1. rhombohedral Hf1 I6 K2 [R-3, No. 148]: GW (G₀W₀@PBEsol) calculated smallest direct gap 3.906 eV